vdW-DF gives CuAu-ordered In<sub>0.5</sub>Ga<sub>0.5</sub>Sb (P-4m2) a volume of 35.6 Å³ per atom.
GGA-PBEsol predicts that ordered Si<sub>0.5</sub>Ge<sub>0.5</sub> (Cm) (uniaxial strain ε = -1.5% along [100]) has a volume of 22.9 Å³ per atom.